Q: What does PBEsol give for As2CoRh (P-3m1)?
A: The longitudinal wave velocity of the polycrystalline aggregate is 5.592 km/s, the isotropic aggregate V_S is 2.836 km/s and the θ_D from elastic constants is 388.4 K.

Task: estimate the PBEsol result for Co4Hf3V (P4/mmm).
Answer: longitudinal wave velocity of the polycrystalline aggregate 4.370 km/s, isotropic aggregate V_S 2.016 km/s and θ_D from elastic constants 278.6 K

Task: estimate the MACE-MPA-0 (machine-learned potential) result for CaO8PbY4 (F-43m).
Answer: longitudinal wave velocity of the polycrystalline aggregate 5.373 km/s, isotropic aggregate V_S 2.568 km/s and θ_D from elastic constants 336.9 K

Task: estimate the MACE-MPA-0 (machine-learned potential) result for PtSnSr (P213).
Answer: longitudinal wave velocity of the polycrystalline aggregate 2.894 km/s, isotropic aggregate V_S 1.238 km/s and θ_D from elastic constants 135.8 K